PdSiS$_3$ [C2/m]; HSE06; median of the optical transition energies: 6.562 eV
CuBiO$_2$ [Immm], S substitutional on O (SO), 1 in 16; LDA; calculated largest spacing between adjacent energy levels near the Fermi level: 0.775 eV; calculated energy gap between occupied and unoccupied states: 0.775 eV
CuNiIrS$_4$ [Imma], Rh substitutional on Ir (RhIr), 1 in 4; vdW-DF-C09; average DOS within approximately ±0.4 eV of the Fermi level: 0.510 states/eV per atom
Ca$_2$Pd$_3$NiAs$_4$ [P$\bar{4}$m2], neutral Ni self-interstitial (Ni$_\text{i}$), 30-atom cell; r²SCAN+rVV10; average DOS within approximately ±0.4 eV of the Fermi level: 0.461 states/eV per atom
Pt$_2$CuAl [P4/mmm], Cd substitutional on Cu (CdCu), 1 in 8; optB88-vdW; average DOS within approximately ±0.4 eV of the Fermi level: 0.208 states/eV per atom
cubic titanium trialuminide, Ir substitutional on Al (IrAl), 1 in 24; HSE06; average DOS within approximately ±0.4 eV of the Fermi level: 0.347 states/eV per atom
Fe6Ga2Al [C2/m]; r2SCAN; E$_f$: -0.13 eV per atom
Mg$_2$Zn$_3$S$_5$ [Imm2], (1 0 0) slab, 5.8 Å film; rMS-RPBEl; calculated E$_{gap}$: 3.26 eV
Mg2C3 [Pnnm], Cd substituting for Mg, 1 in 16; HSE06; unit cell dimension a: 5.292 Å; cell parameter along the b axis: 6.422 Å; lattice parameter c: 3.728 Å; average distance from the dopant site to its 5 nearest neighbors: 2.369 Å; relative change in mean atomic volume: 1.085 %
LaMnIn$_5$ [P4/mmm]; HSE06; average DOS within approximately ±0.4 eV of the Fermi level: 0.404 states/eV per atom; electron spin polarization in an energy window around E$_F$: -8.74 %; largest local spin magnetic moment μ$_{spin}$: 4.129 Bohr magnetons
La$_2$YLu$_3$O$_9$ [P3m1]; HSE03; calculated largest spacing between adjacent energy levels near the Fermi level: 5.156 eV; calculated energy gap between occupied and unoccupied states: 5.156 eV
CaPtGe [P$\bar{6}$2m], (10$\bar{1}$0) slab, 6.1 Å film; rev-vdW-DF2; work function: 2.79 eV
Ti$_{13}$Co$_2$ [P$\bar{1}$], neutral Ti-on-Co antisite (TiCo), 30-atom cell, Ti-rich; r2SCAN; formation enthalpy: 1.23 eV
Ta$_2$V$_3$Co [R$\bar{3}$m], neutral vanadium vacancy (Vac$_\text{V}$), 24-atom cell; PBEsol; average DOS within approximately ±0.4 eV of the Fermi level: 1.114 states/eV per atom
TiPtSi [Pnma], neutral C interstitial, 24-atom cell; r2SCAN; largest atomic shift in the host crystal: 0.144 Å
CoNiAg14 [Cmmm]; PBEsol; Co–neighbour distance averaged over the 12 closest atoms: 2.789 Å